First-principles data

YRu2GeSi (I4mm) / PBEsol / lowest optical phonon at the zone centre (negative if imaginary): 129.3 cm⁻¹ / resistivity from phonons at 300 K (in the basal plane): 23.62 μΩ cm / resistivity from phonons at 300 K (along c): 12.49 μΩ cm / electron-phonon coupling constant λ: 0.308 / electrons' mean free path at 300 K: 7.469 nm